Task: estimate the CCSD(T)//ωB97X-D3(BJ) result for the homogeneous gas reaction WOF4 + CH3 → WOF3 + CH3F (abstraction route) (remark: the same calculation in ωB97M-V missed its lab check on activation energies; strong spin-orbit coupling is left out; its basis overbinds saddles with such heavy atoms, so the barrier is probably too low).
Answer: activation enthalpy at 298 K (from separated reactants, doublet path) 116.1 kJ/mol

Q: What does HSE give for a missing O atom in beta-Ga2O3 (3-coordinate O site, mean O–Ga bond length 1.91 Å, spin-only moments 0 μB (charge +2) and 1 μB (charge +1), charge +2 in a higher-lying local minimum) (remark: one charge is never the lowest (negative U); the host also self-traps holes; such energies were too low in their lab check)?
A: The vertical emission energy if radiative (hole capture at charge +1) is 1.31 eV.

Task: estimate the scalar-relativistic r²SCAN result for an isolated pair of neutral Be and I atoms (lowest electronic state found, spin-unrestricted).
Answer: net number of unpaired spins (0.125 Å apart) 1, net number of unpaired spins (0.15 Å apart) 1, net number of unpaired spins (0.2 Å apart) 1, net number of unpaired spins (0.25 Å apart) 1, net number of unpaired spins (0.35 Å apart) 1 and net number of unpaired spins (0.4 Å apart) 1

Q: What does PBE0-D3(BJ)//ωB97X-D3(BJ) give for the ionizing electron–AlCl(AsH3) collision producing AlCl + AsH3⁺ + 2e in the gas phase (remark: not checked against measurements)?
A: The thermochemical threshold energy at 0 K is 9.83 eV.

Q: What does PBEsol on r²SCAN geometries give for Al migration by the interstitial mechanism in MoSi2 (I4/mmm) (remark: not checked against measurements; may not be converged with the cell's size)?
A: The solution energy at the highest saddle (against bulk Al) is 6.04 eV.

Q: What does TASK on r²SCAN geometries give for InGaZnO4 (R3m) with Ce on 25% of the In sites (3.1×10²¹ cm⁻³) (crystal with Ga and Zn in separate layers, periodic array of neutral dopants, at the undoped r2SCAN lattice, no spin-orbit coupling) (remark: not checked against measurements; dopant states pin the Fermi level, so the carrier count is an estimate)?
A: The share of the conduction band edge on Ce is 0.7 % and the spin splitting of the conduction band edge (minority minus majority) is 0.012 eV.

Q: What does r²SCAN+rVV10 give for Ca-doped wurtzite ZnO with Ca on 8.33% of cation sites (stress-free, Zn44Ca4O48 SQS supercell, one configuration, monodomain)?
A: The clamped-ion piezoelectric constant e33 is -0.64 C/m², the internal-strain part of the piezoelectric constant e33 is 2.15 C/m² and the clamped-ion elastic constant C33 is 290 GPa.

Task: estimate the collision theory for hard spheres 5 Å across result for the homogeneous gas reaction MoOCl3 + SiH3 → MoOCl2 + SiH3Cl (abstraction route) (remark: not checked against measurements; no saddle was found, and the real rate may be far lower).
Answer: log10 of an upper bound on the rate constant in cm³ molecule⁻¹ s⁻¹ (100 °C, high-pressure limit) -9.4, log10 of an upper bound on the rate constant in cm³ molecule⁻¹ s⁻¹ (200 °C, high-pressure limit) -9.3, log10 of an upper bound on the rate constant in cm³ molecule⁻¹ s⁻¹ (300 °C, high-pressure limit) -9.3 and log10 of an upper bound on the rate constant in cm³ molecule⁻¹ s⁻¹ (400 °C, high-pressure limit) -9.2

Q: What does transition-state theory with Eckart tunneling on ωB97M-V//ωB97X-D3(BJ) give for vapor-phase SiH4 addition to WOCl4 producing WH(SiH3O)Cl4 (remark: not checked against measurements; may be far slower at low pressure)?
A: The log10 of the rate constant in cm³ molecule⁻¹ s⁻¹ (100 °C, high-pressure limit) is -28.1, the log10 of the rate constant in cm³ molecule⁻¹ s⁻¹ (200 °C, high-pressure limit) is -24.9, the log10 of the rate constant in cm³ molecule⁻¹ s⁻¹ (300 °C, high-pressure limit) is -22.9 and the log10 of the rate constant in cm³ molecule⁻¹ s⁻¹ (400 °C, high-pressure limit) is -21.4.

Q: What does r²SCAN give for a Zn atom (bonded to 4 O; 3.78 Å from the defect) at an O vacancy holding one H (charge +1; as H on metal; the missing O was bonded to 3 In and 1 Ga; nearest metals Ga at 1.8 Å, In at 2.4 Å, In at 2.5 Å, In at 2.5 Å and Ga at 3.6 Å) in amorphous indium gallium zinc oxide with an atomic ratio of In:Ga:Zn = 2:1:2 (remark: not checked against measurements; a learned potential made the glass; without the cell's charged background, about 0.2 eV higher per unit of positive charge; with the core hole its sign may differ)?
A: The initial-state Zn 1s binding-energy shift (relative to its element's mean in the defect-free film) is 0.60 eV and the initial-state Zn 1s binding-energy shift (relative to the same atom without the defect) is 0.35 eV.

Task: estimate the DD-r²SCAN result for substitutional Cr on the Ga site in InGaZnO4 (P2/m) (ordered cations, spin moment of 1 μB in the +2 charge state and 2 μB in the +1 charge state).
Answer: transition level above valence band (+2/+1) 0.64 eV and transition level below conduction band (+2/+1) 3.44 eV

Task: estimate the r²SCAN ΔSCF on r²SCAN+rVV10 geometries result for a surface O atom (bonded to Si, and to Mo of the adsorbate; 0.3 Å below the adsorbate-free surface's top heavy atom) beside the adsorbed product of the step O-Mo(NtBu)2(NMe2)* → O-MoH(NtBu)2* + MeN=CH2 (earlier: Mo(NtBu)2(NMe2)2 binds at O-H and loses NMe2 as HNMe2) on α-cristobalite SiO2(101) with 4.9 single silanols per nm² (coverage 0.61 per nm²) (remark: its lab check passed, but had no case like this; the product may have lower forms).
Answer: core-level O 1s binding energy (from the vacuum level of the adsorbate-free surface, calibrated to one measured line) 536.54 eV, core-level O 1s binding-energy shift (relative to the substrate's own line) -1.44 eV, initial-state part of the O 1s shift (relative to the substrate's own line) -0.47 eV and final-state (screening) part of the O 1s shift (relative to the substrate's own line) -0.97 eV

Task: estimate the r²SCAN result for Te on Si's site next to interstitial O in diamond cubic Si (Fd-3m) (charge 0, Cs symmetry, local vibrational mode: the highest of 2, an asymmetric Si-O-Si stretch) (remark: a nearby empty level may soften the modes too much).
Answer: isotope shift of the harmonic wavenumber (¹⁸O in place of ¹⁶O at the defect's O) -51.0 cm-1

Q: What does RPBE ΔSCF on r²SCAN+rVV10 geometries give for a C atom (bonded to 3 H and O) of intact adsorbed SiMe3(OMe) on clean Ru(0001) surface (θ = 0.99 nm⁻²) (remark: its lab check passed, but had no case like this)?
A: The core-level C 1s binding energy (from the Fermi level, calibrated to one measured line) is 286.05 eV.

Task: estimate the r²SCAN ΔSCF on r²SCAN+rVV10 geometries result for a C atom (bonded to 2 C and O) of intact adsorbed acetylacetone (enol) on bare Al(111) (coverage 0.91 per nm²) (remark: not checked against measurements).
Answer: core-level C 1s binding-energy shift (relative to C bonded to O and 2 C in gaseous Hacac, 1.25, 1.43 and 1.50 Å from its heavy neighbours, after adding the adsorbate-free surface's work function) -3.08 eV, initial-state part of the C 1s shift (relative to C bonded to O and 2 C in gaseous Hacac, 1.25, 1.43 and 1.50 Å from its heavy neighbours, after adding the adsorbate-free surface's work function) -0.35 eV and final-state (screening) part of the C 1s shift (relative to C bonded to O and 2 C in gaseous Hacac, 1.25, 1.43 and 1.50 Å from its heavy neighbours, after adding the adsorbate-free surface's work function) -2.73 eV

Q: What does r²SCAN give for a complex of substitutional C on the Al site and substitutional Zr on the Al site in alpha-Al2O3 (R-3c) (charge +2, C3 symmetry, local vibrational mode: the highest of 2, 2-fold degenerate)?
A: The share of the mode's kinetic energy (on the defect's C) is 0.75, the share of the mode's kinetic energy (on an O 1.30 Å from the defect's C, the highest in share of 3 such) is 0.08, the share of the mode's kinetic energy (on an O 1.30 Å from the defect's C, the 2nd highest in share of 3 such) is 0.07 and the share of the mode's kinetic energy (on an O 1.30 Å from the defect's C, the 3rd highest in share of 3 such) is 0.07.